r2SCAN meta-GGA predicts that CsBi$_{2}$F$_{7}$ in Cmmm, no. 65 (uniaxially strained by +1.5% along [001]) has an atomic volume of 19.8 A^3/atom.

vdW-DF3-opt2 gives MgCdZn4Se2Te4 in C222 an atomic volume of 28.4 A^3/atom.

r2SCAN meta-GGA predicts that RbKZnSn in P2$_{1}$/m, no. 11 (under biaxial strain of +3.6% in the (001) plane) has an energy relative to the unstrained structure of 3.824 meV/atom and a mean biaxial stress (tension positive) of 0.448 GPa.

r2SCAN meta-GGA gives MgZn$_{3}$S$_{2}$Se$_{2}$ in Cmm2, no. 35 an atomic volume of 21.9 A^3/atom.

r²SCAN+D3(BJ) gives YNbO$_{4}$ in P2/c, no. 13 (remark: without LO-TO splitting) a highest optical phonon frequency at Γ of 809 cm^-1. Measurements on YNbO4 (M fergusonite (monoclinic), C2/c) find a highest zone-centre phonon of 815 cm⁻¹ (powder, Raman-active modes only, Raman spectroscopy).

DFT (PBEsol) predicts that SrHN in Cmcm, no. 63 (remark: doubtful) has a static dielectric constant κ of 12.7.

r2SCAN meta-GGA predicts that ScOF in F-43m (remark: without LO-TO splitting) has a highest optical phonon frequency at Γ of 479 cm^-1.

PET-OMAD-S (machine-learned potential) predicts that MoVSi2 in P2/m has a bulk modulus B of 192 GPa.

SOGGA11-X gives YAgO2 in P63/mmc a calculated band gap E$_{g}$ of 5.91 eV.

r²SCAN+D4 gives Mg$_{4}$ZnS$_{2}$Te$_{3}$ in Imm2, no. 44 an average high-frequency dielectric constant of 5.021 and a zero-frequency electronic refractive index (directional average) of 2.241.

HSE06+D3 predicts that AuAsS2 in Pm has a calculated band gap E$_{g}$ of 1.15 eV.

DFT (PBEsol) predicts that ScRhCu2 in P4/mmm (remark: without LO-TO splitting) has a highest optical phonon frequency at Γ of 264 cm^-1.